Computed values

According to MACE-MPA-0 (machine-learned potential), TaPd2Zn in P4/mmm has a lowest ω_opt(Γ) (< 0 if imaginary) of 88.33 1/cm. At the r2SCAN+SOC level, Rh2TiHfBa2P4 in #21 shows a formation energy per atom of -1.2 eV per atom. At the HSE06 level, PbSn5O8 in #2 shows a calculated electronic band gap of 2.0 eV. At the PBEsol level, KNa2Au3SbP in R3m shows a bulk modulus K of 32 GPa.